DFT results

Formula, Symmetry, Case, measured, Method, Remark, Result
InAl2AsPSb, C2, -, -, PBEsol, -, modulus of rigidity (Hill average) 31.69 GPa; VRH-averaged elastic modulus E 81.57 GPa; frequency of the highest optical mode at Γ in the computed cell 386.3 cm⁻¹; excess enthalpy over a mechanical mixture of Imm2 InAl2P2Sb and Imm2 InAl2As2Sb 0.194 meV/atom; Poisson's ratio (Voigt–Reuss–Hill average) 0.287; estimated Vickers hardness (empirical correlation) 4.785 GPa
orthorhombic K2Li2ZrTe4, "C222, orthorhombic", -, -, DD-RSH-CAM, -, calculated smallest direct gap 2.842 eV
monoclinic AgGaSe2O8, "C2/m, monoclinic", -2% (001) biaxial strain, -, r2SCAN, -, low-frequency dielectric constant 8.8
rhombohedral MgBi2HfO6, "R3, rhombohedral", "+4.5% shear, axes [11-20] and [0001]", -, r2SCAN, -, calculated smallest direct gap 3.627 eV
GaAl3N3Sb, P3m1, -, -, BEEF-vdW, -, calculated Eg 0.00 eV
tetragonal CuCoP, "P4/nmm, tetragonal", -, -, PBEsol+SOC, -, DOS near EF (about ±0.2 eV) 0.800 states/eV per atom; maximum spin magnetic moment on a single atom 0.004 Bohr magnetons
hexagonal NaCaP, "P-62m, hexagonal", -, -, TASK, -, harmonic mean of the directional hole effective masses 0.717 m0
Ca3Ga2O6, I4/mmm, -, -, r2SCAN+D3(BJ)-ATM, -, minimum optical phonon frequency ω_min at the Γ point (imaginary modes negative) 92.22 cm⁻¹; ⟨ε∞⟩ 3.714; static refractive index n(0) averaged over directions 1.927; birefringence n∥ − n⊥ relative to the optic axis -0.044
orthorhombic Ga5N4P, "Imm2, orthorhombic", -, -, r2SCAN, -, volumetric mass density 5.633 g/cc; average nearest-neighbor distance 1.989 Å; a-axis length 3.311 Å; unit-cell parameter b 16.68 Å; length of lattice vector c 4.649 Å; avg. NN distance at the P site (4 neighbors) 2.261 Å
Ta4ZrNbW2Co4, Amm2, +1.5% biaxial strain in the (001) plane, -, r2SCAN, -, DOS near EF (about ±0.4 eV) 0.872 states/eV per atom; E(ε) − E(0) 6.062 meV/atom; half-trace of the in-plane stress tensor (compression negative) 4.002 GPa
CaBiN, Pmmn, -, -, rev-vdW-DF2, doubtful, DOS near EF (about ±0.2 eV) 0.186 states/eV per atom
rhombohedral BaSrSTe, "R3m, rhombohedral", -, -, r2SCAN, -, low-frequency dielectric constant 11.9
rhombohedral Ti2Ni2GeSi, "R3m, rhombohedral", -, -, PBEsol, -, harmonic mean of the directional hole effective masses 1.028 m0; modulus of rigidity (Hill average) 96.01 GPa; VRH-averaged elastic modulus E 241.5 GPa; elastic stiffness coefficient c11 299.1 GPa; elastic stiffness coefficient c12 103.2 GPa
orthorhombic SnO2, "Pnma, orthorhombic", in the PbO2 lattice, "unstrained SnO2 (rutile, P42/mnm): band gap 3.5 eV", HSE06, -, calculated smallest direct gap 2.293 eV
monoclinic MgCd2HgSeTe3, "Cm, monoclinic", -, -, GW (G0W0@r2SCAN), -, calculated Eg 1.37 eV
orthorhombic In2GaAl3P6, "C222, orthorhombic", -, -, PBEsol, -, B0 79 GPa